DFT results

Formula & Symmetry & Case & Theory & Remark & Result & measured \\
\hline
Hf₂Li₂O₅ & P4/mmm, no. 123 & - & MACE-MPA-0 (machine-learned potential) & - & lowest Γ-point phonon frequency excluding acoustic modes (imaginary reported as negative) -210.8 cm⁻¹ & - \\
ordered Cd₀.₅Mg₀.₂₅Zn₀.₂₅Te & Ama2, no. 40 & - & PBE & - & V/N 34.1 A^3/atom & - \\
Cu₂HfSc & P4/mmm, no. 123 & uniaxially strained by +1% along [100] & PBEsol & - & electronic density of states near the Fermi level (within about 0.2 eV) 1.115 states/eV per atom; energy relative to the unstrained structure 0.162 meV atom⁻¹; uniaxial stress (tension positive) 0.446 GPa & - \\
Ag₃YC & Pm3̄m, no. 221 & - & PBEsol & without LO-TO splitting & ω_max(Γ) 432 cm⁻¹ & - \\
Au2AgIn2 & P3m1 & at 2 GPa & PBE+D3(BJ) & - & relative volume variation -2.665 % & - \\
wurtzite ZnSe & P63mc & +1% uniaxial strain along [0001] & Stillinger-Weber (force field) & - & energy relative to the unstrained structure 0.564 meV atom⁻¹; uniaxial stress (tension positive) 0.804 GPa & - \\
ordered LiTa₀.₅Nb₀.₅O₃ & R3̄, no. 148 & - & r2SCAN & - & formation energy from the elements -2.85 eV atom⁻¹ & - \\
Ga3Al3Sb3Bi2As & Cm & at 1.5 GPa & PBE & - & V/N 29.0 A^3/atom & - \\
α-SnSe & - & - & rev-vdW-DF2 & - & formation energy from the elements -0.47 eV atom⁻¹ & formation enthalpy = -21.5 kcal/mol (298 K) \\
SbGaSeTe2 & R3m & - & LDA & - & V/N 26.8 A^3/atom & - \\
V₂BiTaO₁₀ & Pm, no. 6 & under 6 GPa pressure & PBE & - & V/N 13.4 A^3/atom & - \\
LaLuAl2O6 & Pmma & - & PBE+D3(BJ) & doubtful & hole effective mass (harmonic mean over directions) 1.479 mₑ & - \\
PtB & P63/mmc & on the lattice of LiB & optB88-vdW & - & electronic density of states near the Fermi level (within about 0.2 eV) 0.364 states/eV per atom; mean Fermi velocity ⟨vF⟩ 6.328 10⁵ m/s & - \\
ordered Si₀.₁Ge₀.₉ & Imm2, no. 44 & -1.5% biaxial (100) strain at constant perpendicular cell length & PBEsol & - & calculated minimum direct band gap 0.434 eV & - \\
zinc-blende GaSb & F-43m & - & r2SCAN+D3(BJ) & - & V/N 28.4 A^3/atom & - \\
Ta2O5 & Cmmm & - & r2SCAN & - & calculated energy band gap 2.59 eV & Ta2O5 (phase not stated): band gap = 4.0 eV (approximate) \\